Formula	Symmetry	Method	Calculated Eg [eV]	experiment
InSe (indium(II) selenide)	No. 166	HSE06+D3	1.2	InSe (phase not stated): band gap = 1.2 eV